## amorphous InGaZnO4, O atom (of those within 4 Å) whose 1s level changes most at an O vacancy (charge +2)
r²SCAN with half a core hole results
remark: such values missed their lab check; a learned potential made the glass; some sites include a lasting rearrangement of the glass
centroid of the O K-edge absorption (over 528 to 548 eV, with 1 eV broadening, calibrated to ZnO's measured peak, mean over the 5 sites where it's bonded to 2 In and 1 Ga): 538.51 eV
centroid of the O K-edge absorption (over 528 to 548 eV, with 1 eV broadening, calibrated to ZnO's measured peak, mean over the 3 sites where it's bonded to 3 In): 538.25 eV